Calculated properties

N on C's site near the interface of nitrided SiO2 on the polar faces of 4H-SiC, 1.4 Å into the 4H-SiC from interface 1, the Si face, (0001), of 4H-SiC against nitrided SiO2 by HISS (remark: one site in one model; a metastable level in HSE06; the same calculation in HSE06 missed its lab check) -> (0/-1) charge transition level above the VBM of 4H-SiC 3.35 eV